Within HSE, the (100) facet of Ca4BiTe2Br in I4/mmm, tetragonal (6.3 Å thick layer) is found to have a calculated band gap of 2.25 eV.
The (101) surface of Y2ScGe2 in P4/mbm (9.1 Å film) was studied in GGA-PBEsol, where its calculated band gap equals 0.00 eV.
Within DFT-LDA, the (101) facet of Ti-Bi compound Ti3Bi in I4/mcm, tetragonal (11.8 Å thick layer) is found to have a calculated band gap of 0.00 eV. As measured, bulk Ti3Bi (phase not stated) has a band gap of 0 eV (a metal, no gap).
Within SCAN+rVV10, the (100) facet of Sr-Ti-Ir compound SrTiIr in P4/nmm, tetragonal (10.7 Å thick layer) is found to have a calculated band gap of 0.00 eV.
Within GGA-PBEsol, the (100) facet of samarium oxybromide (SmOBr) in P4/nmm, tetragonal (5.8 Å thick layer) is found to have a calculated band gap of 0.00 eV.
The (110) facet of Au-Ag-Sn compound Au4Ag4Sn in I4/mmm, tetragonal (6.3 Å thick layer) was studied in HSE, where its calculated band gap equals 0.00 eV.
A sheet of NbW2S3Te3 in Cm (1 layer) was studied in HSE, where its calculated band gap equals 0.00 eV.
FePt2Ni8 in C2/m was studied in GGA-PBEsol, where its calculated band gap equals 0.00 eV.
Within PBEsol+DMFT, a slab model of the (100) surface of Zr-Co-Sn compound Zr2Co2Sn (~11 Å thick, indexed on the ordered crystal's axes, outermost Co replaced by Fe) is found to have a calculated band gap of 0.00 eV.
the Y-Sc-Ag compound YScAg4 in P4/mmm, tetragonal was studied in HSE, where its calculated band gap equals 0.00 eV.
Within GGA-PBEsol, the (11-20) facet of MgZn3SSe3 in P3m1, trigonal (9.9 Å thick layer) is found to have a calculated band gap of 2.22 eV.
Within GGA-PBEsol, the (10-10) facet of Ca3AuSn3Ge2 (calcium gold tin germanide) in P-62m, hexagonal (6.5 Å thick layer) is found to have a calculated band gap of 0.00 eV.
Within HSE, Ta2CN in Cmc2_1, orthorhombic is found to have a calculated band gap of 0.00 eV.
A slab model of the (001) surface of RhSb (rhodium antimonide) (thickness ≈ 10 Å) was studied in DFT-LDA, where its calculated band gap equals 0.00 eV.
The (10-10) facet of Cs2InBiI6 (cesium indium bismuth iodide) in R-3, rhombohedral (10.2 Å thick layer) was studied in HSE, where its calculated band gap equals 1.63 eV.
The (001) facet of magnesium silicide (Mg2Si) in Pnma, orthorhombic (4.0 Å thick layer) was studied in HISS, where its calculated band gap equals 0.41 eV. As measured, bulk Mg2Si (phase not stated) has a band gap of 0.78 eV (single crystal, from temperature dependence of resistivity, resistivity versus temperature).
Sn3Pt2S10 (tin platinum sulfide) in C2/m, monoclinic was studied in HSE06+D3(BJ), where its calculated band gap equals 2.11 eV.
Within r²SCAN, the (001) surface of Sc5TiIn6 in Immm (19.9 Å film) is found to have a calculated band gap of 0.00 eV.
Within GGA-PBEsol, the (010) facet of RaN2 (radium nitride) in C2/c, monoclinic (6.7 Å thick layer) is found to have a calculated band gap of 0.00 eV.
the Cr-Ir-Ga compound CrIrGa2 in Fm-3m, cubic was studied in HSE, where its calculated band gap equals 0.00 eV.
The (100) facet of Ti2RuCoSi2 (titanium ruthenium cobalt silicide) in Pmn2_1, orthorhombic (5.7 Å thick layer) was studied in HSEsol, where its calculated band gap equals 0.00 eV.
The (110) facet of Ag-Cu compound Ag2Cu7 in I4/mmm, tetragonal (3.9 Å thick layer) was studied in DFT-LDA, where its calculated band gap equals 0.00 eV.
Within HSE, the (10-10) facet of NbCoP (niobium cobalt phosphide) in P-62m, hexagonal (15.6 Å thick layer) is found to have a calculated band gap of 0.00 eV.
Within HSE, the (11-20) facet of ordered Ba0.5Sr0.25Ca0.25 in R3m, rhombohedral (4.2 Å thick layer) is found to have a calculated band gap of 0.00 eV.
The (10-11) facet of La-Pd-Sn compound La2Pd6Sn in P-3m1, trigonal (7.7 Å thick layer) was studied in r2SCAN+D3(BJ)-ATM, where its calculated band gap equals 0.00 eV.
A (100) film of FeIr2Pt (about 8 Å thick, with Mn for the outermost Fe) was studied in HSE, where its calculated band gap equals 0.00 eV.
Within HSE, the (001) facet of Y-Pd-Ga compound YPdGa in Pnma, orthorhombic (3.8 Å thick layer) is found to have a calculated band gap of 0.00 eV.
The (110) facet of Fe-Ir-Co compound FeIrCo4 in Pmmm, orthorhombic (6.2 Å thick layer) was studied in HSE (remark: not the ground state), where its calculated band gap equals 0.00 eV.
the Fe-Pd-Ni compound FePdNi in I4mm, tetragonal was studied in GGA-PBEsol, where its calculated band gap equals 0.00 eV.
The (110) facet of Rb3CrH6 (rubidium chromium hydride) in Fm-3m, cubic (6.2 Å thick layer) was studied in GGA-PBEsol, where its calculated band gap equals 1.60 eV.
Within HSE, HfZr2AlC (hafnium zirconium aluminum carbide) in Cmc2_1, orthorhombic is found to have a calculated band gap of 0.00 eV.
The (100) surface of La2Ru2Al in Immm (6.0 Å film) was studied in HSE, where its calculated band gap equals 0.00 eV.